Calculated properties

Task: estimate the r²SCAN+rVV10 result for Sc-doped wurtzite AlN with Sc on 25% of cation sites, filling adjacent (0001) planes one after another (Al36Sc12N48 supercell, cell relaxed to zero stress, no domain walls).
Answer: piezoelectric stress constant e33 1.40 C m⁻², piezoelectric stress constant e31 -0.48 C m⁻², piezoelectric stress constant e15 -0.44 C m⁻² and piezoelectric stress constant e31,f of a clamped thin film -1.02 C m⁻²

Task: estimate the r2SCAN result for a Fe_Si center in β-silicon nitride (space group P6_3/m) (remark: this charge state isn't settled).
Answer: Bader charge on Fe for defect charge state q = +1 1.52 e

Q: What does DD-r²SCAN give for a Ga_C center in cubic diamond (carbon) (energetically preferred configuration in each charge state)?
A: The relaxation volume in charge state 0 is 10.7 Å³, the strain derivative of the formation energy in charge state 0 under tensile biaxial strain in the (001) plane is -561 meV/%, the strain derivative of the defect formation energy for uniaxial stress along [110] (tensile strain positive), charge state 0, minimum over defect orientations is -311 meV/% and the strain derivative of the defect formation energy for uniaxial stress along [110] (tensile strain positive), charge state 0, maximum over defect orientations is -245 meV/%.

Task: estimate the r²SCAN+rVV10 result for the band of the Si-H stretch of SiH3 bonded to Si (one mode per cell) at the reacting site after the step Si2H6(g) → Si2H5* + H* (at an adatom and the nearest rest atom (bare Si and bare Si)) on clean Si(111)-2×2 with adatoms (cell area 1.5 nm²) (remark: the product may have lower forms).
Answer: harmonic frequency 2204 cm-1, anharmonic wavenumber estimated from a Morse potential 2125 cm-1 and harmonic band position after H → D exchange 1591 cm-1

Task: estimate the ωB97M-V without VV10//ωB97X-D3(BJ) result for gaseous AlHI2 (name: hydridodiiodoaluminium) (remark: not checked against measurements).
Answer: isotropic static electronic polarizability 14.4 Å³

Task: estimate the HSE06 on r²SCAN geometries result for an H atom (neighbours Zn at 1.68 Å (which has 3 O), Zn at 1.77 Å (3 O), In at 2.25 Å (4 O); nearest O at 2.73 and 2.90 Å) at an O vacancy holding one H (charge +1; as H on metal; the missing O was bonded to 1 In, 1 Ga and 2 Zn; nearest metals Zn at 2.0 Å, Zn at 2.0 Å, In at 2.2 Å, Ga at 2.5 Å and Zn at 3.4 Å) in amorphous In-Ga-Zn oxide (In:Ga:Zn = 1:1:2) (remark: such values missed their lab check, which had only other elements; a learned potential made the glass).
Answer: nuclear quadrupole coupling constant C_Q of ²H -0.042 MHz and η (EFG) 0.52

Q: What does optB88-vdW//rev-vdW-DF2 give for the SiH2Br adsorbate on Mo(321) (remark: the same calculation in rev-vdW-DF2 missed its lab check)?
A: The ΔE_f (vs. SiH4(g), HBr(g), H2(g)) is -3.12 eV.

Task: estimate the r²SCAN+rVV10 result for a wurtzite Al0.67Sc0.33N(0001) film sandwiched between Ti-terminated TiN(111) electrodes under short-circuit conditions (8 cation planes thick, ordered alloy with zigzag chains of the rarer cation, rock-salt TiN strained to fit the film, abrupt single-domain model, with 2/3 N added for each outermost cation at its top interface, polarized toward the top interface) (remark: not checked against measurements; the electrode is strained by up to 5.6%).
Answer: out-of-plane electric field E_film (negative if opposed to the polarization P) 6.5 MV/cm